Simulation summary

[MACE-MPA-0 (machine-learned potential)] YTaN2O (space group C2/m): energy relative to the Fmmm phase = -13.41 meV per atom